Simulation summary

NiBiSe in P213, (001) surface, 6.1 Å film by DFT (r2SCAN) => surface energy 0.48 J/m2
Hf2AgCu in P4mm, (110) surface, 9.4 Å film by DFT-PBEsol => surface energy 1.87 J/m2
Au<sub>2</sub>GeBi<sub>2</sub>(010) surface in P-1, 18.0-Å-thick slab by vdW-DF3-opt1 (remark: doubtful: it includes the strain energy of another functional's geometry) => surface energy 0.70 J/m2
Ru3CoNi2 in Cm, (010) surface, 5.2 Å film by MACE-MPA-0 (machine-learned potential) => surface energy 2.51 J/m2
intermetallic SrNi<sub>4</sub>Ga<sub>2</sub>(101) surface in I4/mcm, 13.1-Å-thick slab by MS0 (remark: doubtful: it includes the strain energy of another functional's geometry) => surface energy 1.30 J/m2
Nb4VIr5 in P4/mmm, (110) surface, 6.0 Å film by HSE12 (remark: doubtful: it includes the strain energy of another functional's geometry) => surface energy 3.15 J/m2
Ti2NbPd8 in C2/m, (100) surface, 13.2 Å film by MACE-MPA-0 (machine-learned potential) => surface energy 1.91 J/m2
Sr4SnP in P4/mmm, (101) surface, 17.4 Å film by MS-B86bl (remark: doubtful: it includes the strain energy of another functional's geometry) => surface energy 0.36 J/m2